DFT results

Formula  Space group  Case  Functional  Result  expt.
Ti₃Nb₃W₂O₁₆  No. 5  -  optB86b-vdW  density 6.44 g/cm³; N(EF) 0.64 per eV per atom  -
Hf₂ZrO₃  No. 189  temperature: 300  DFT-HSE06  relative contribution of four-phonon processes to the scattering of heat-carrying modes at 300 K, from the Boltzmann transport equation with HSE06 2.4 %; Λ50 at 300 K (phonon BTE, HSE06) 93.1 nm  -
Ca₂LuInTe₄  No. 65  -  DFT-HSE06  theoretical minimum direct band gap 1.58 eV  -
Ag₃Ir₅S₉  No. 12  -  DFT-HSE06  mean atomic volume 18.9 A^3/atom  -
Cu5Sn  F-43m  -  DFT-r2SCAN  formation energy from the elements 0.09 eV/atom  -
Lu2Sc4SiS5  Cm  -  DFT-r2SCAN  plasma frequency anisotropy ωp,mid/ωp,max along the principal axes 1; solar absorption efficiency of a flat surface 46 %; visible light transmittance of a film 200 nm thick 1 %; localised surface plasmon Q factor (−ε1/ε2) for 555 nm light 0.00; optical reflectance for 555 nm light 24 %; polarization-dependent reflectance difference (555 nm) 2 points  -
La₃Y₅Pd₄  No. 123  -  DFT-r2SCAN  net spin moment 0.00 μ_B/atom  -
β-V₂O₅  No. 11  -  r2SCAN+rVV10  formation energy from the elements -2.49 eV/atom  V2O5 (Pmmn): formation enthalpy -370.6 kcal/mol (298.15 K)
Y3ON  C2/m  -  DFT-r2SCAN  density 5.50 g/cm³; E_compound − E_competing phases 99 meV atom⁻¹; energy of cohesion 5.99 eV/atom; N(EF) 0.42 per eV per atom  -
HoScHg  Pnma  (201) surface  DFT-PBEsol  work function Φ 3.36 eV  -
PbCl2-type CaF₂  -  -  DFT-r2SCAN  theoretical VBM–CBM gap 8.72 eV  CaF2 (Fm-3m): band gap 12.5 eV
D1a WNi₄  -  -  DFT-r2SCAN  net spin moment 0.00 μ_B/atom  -